With PBEsol, we obtain for a (110)-oriented Au$_2$Pd$_2$V surface [I4/mmm, No. 139] (t$_{film}$ = 5.9 Å) a γ$_{surf}$ of 1.8 J/m2.